Computed values

Formula & System & Method & Remark & Result \\
\hline
fluorinated Ia-3 In$_2$O$_3$(111) carrying 10.1 F per square nanometre & etch step *InF3 + *O + HF(g) + HF(g) → *InF3-F + *O-H + HF(g) (HF splitting its H-F bond over InF3 and O, with a second HF as the proton's relay), at a site with one In that starts bonded to O at 2.09, O at 2.17, O at 2.29, F at 2.11, F at 2.16 and F at 2.24 Å, 1.78 nm² cell & r2SCAN+rVV10 & not checked against measurements; a higher saddle may lie on the way; a lower path may exist; a surface atom is also pulled from its site; the saddle covers only a later part of the step; the saddle covers only part of the step; the surface has many forms, and lower ones may exist & reverse barrier (from the adsorbed products) 0.41 eV \\
Pca2₁ ZrO$_2$ with Mg on 6.25% and Mo on 6.25% of the cation sites & stress-free, Zr$_{28}$Mg$_2$Mo$_2$O$_{64}$ SQS supercell, one configuration & LDA & not checked against measurements & lattice constant a 5.200 Å; lattice constant b 4.991 Å; lattice constant c 5.017 Å \\
monoclinic zirconia & Hf on the Zr site paired with Si on the Zr site (Hf$_\text{Zr}$–Si$_\text{Zr}$), charge -1, C1 symmetry, local vibrational mode: the 2nd highest of 2, mainly a stretch of O-Si & RPBE at r2SCAN's lattice & its lab check passed, but had no case like this; may lie within the host's longitudinal optical band & harmonic wavenumber 802 cm-1 \\
reaction Rh(Me-amd)(CO)2* → Rh(Me-amd)(CO)* + CO* on Rh(111) precovered with 6.4 CH3 per nm² & 1.57 nm² cell, Me-amd: N,N'-dimethylacetamidinate & harmonic transition-state theory on optB88-vdW//rev-vdW-DF2 & the same calculation in rev-vdW-DF2 missed its lab check on clean surfaces' barriers; the saddle has no imaginary mode on a rigid slab; any barrier to entering the layer is left out; may be too fast, as any rise to the separated fragments isn't counted & log10 of the reaction probability per collision from the gas (300 °C, if the layer doesn't block it) 0.0 \\
a-InGaZnO$_4$ (6.9 OH/nm²) & band of the bend of OH bonded to In and Zn (mixed with the Ga-O stretch of O bonded to Ga and Si; the lower in wavenumber of 2 such; one mode per cell) at the reacting site after the step O-H* + O-SiH2(NHtBu)* → (O)2SiH2* + tBuNH2 (earlier: SiH2(NHtBu)2 binds at O-H and loses NHtBu as tBuNH2), A$_{cell}$ = 1.2 nm² & r2SCAN+rVV10 & one small patch, and a learned potential made the glass; the product may have lower forms; less sure, as it couples to atoms that were held & share of the named motion in the band 36 % \\
amorphous In-Ga-Zn-O (In:Ga:Zn = 2:1:3) & O atom (bonded to 1 In, 1 Ga and 1 Zn; 2.13 Å from the defect) at interstitial H (charge +1; as a hydroxyl; nearest metals Zn at 2.4 Å, In at 2.7 Å, In at 2.7 Å, Zn at 2.9 Å and Zn at 3.0 Å) & LAK on r2SCAN geometries & such values missed their lab check; a learned potential made the glass & quadrupole coupling C_Q of ¹⁷O 3.88 MHz \\
β-Si3N4(0001) with 6.0 NH2 and 6.0 NH per nm² & N atom (in Cl3H5HfN3Ti; bonded to 2 H and Hf; donating an H bond to N) of the adsorbed product of the step Hf-N-H* + TiCl4 → Hf-N-TiCl3* + HCl (earlier: HfCl4 binds at N-H and loses Cl as HCl, then NH3 replaces the grafted group's Cl with NH2, releasing HCl (three times)), coverage 0.67 per nm² & HSE06 ΔSCF on r2SCAN+rVV10 geometries & not checked against measurements; the product may have lower forms & core-level N 1s binding-energy shift (relative to N bonded to 3 H in gaseous NH3) -4.49 eV \\
α-cristobalite SiO2(101) with 4.9 single silanols per nm² & N atom (in a molecule with no bond to the surface; bonded to 2 H and C; accepting an H bond from O, donating an H bond to O) of intact adsorbed ethylenediamine, coverage 0.61 per nm² & r2SCAN+rVV10 & - & shortest bond length N-H 1.01 Å; longest bond length N-H 1.02 Å; bond length N-C 1.47 Å; hydrogen-bond length from H to its acceptor (accepted from O) 1.63 Å; hydrogen-bond length from H to its acceptor (donated to O) 2.10 Å; height above the adsorbate-free surface's top heavy atom 1.3 Å \\
fluorinated anatase TiO2(101), with 10.3 F per nm² & reaction Ti* + 4 F* + 4 HCOOH(g) → Ti vacancy + Ti(HCOO)4(g) + 4 HF(g) at a top Ti atom (originally bonded to 4 O and 2 F), 1.16 nm² cell & ωB97M-V//r2SCAN+rVV10 & r2SCAN+rVV10 missed its lab check on which materials etch & overall reaction energy per atom removed 5.21 eV \\
uncovered (111) face of iridium & Sn atom (bonded to Ir of the surface) of intact adsorbed SnCl4, surface coverage 0.98 nm⁻² & RPBE ΔSCF on r2SCAN+rVV10 geometries & its lab check passed, but had no case like this; partly dissociated, with a bond stretched by over 18%; its calibration, in a metal, may not carry over; at best metastable, as a reacted form is lower & core-level Sn 3d5/2 binding energy (from the Fermi level, calibrated to one measured line) 485.20 eV \\
intermediate species in the vapor-phase ligand exchange of SnCl$_2$ with Al(C$_2$H$_5$)$_3$ producing Sn(C$_2$H$_5$)Cl and Al(C$_2$H$_5$)$_2$Cl & spin multiplicity 1, containing both the breaking and the forming bonds & ωB97X-D3(BJ) & - & entropy at 298 K and 1 bar relative to the separated reactants -191.5 J/(mol K); total Hirshfeld charge on the first reactant's atoms 0.02 e \\
amorphous In-Ga oxide (In:Ga = 1:5) & O atom (bonded to 3 Ga; 3.50 Å from the defect) at an O vacancy (charge +2; the missing O was bonded to 2 In and 2 Ga; nearest metals Ga at 1.7 Å, Ga at 2.2 Å, In at 2.5 Å, In at 2.9 Å and Ga at 3.1 Å) & r2SCAN & not checked against measurements; a learned potential made the glass; includes a lasting rearrangement of the glass; without the cell's charged background, about 0.2 eV higher per unit of positive charge; with the core hole its sign may differ & initial-state O 1s binding-energy shift (relative to its element's mean in the defect-free film) 0.72 eV; initial-state O 1s binding-energy shift (relative to the same atom without the defect) 0.54 eV \\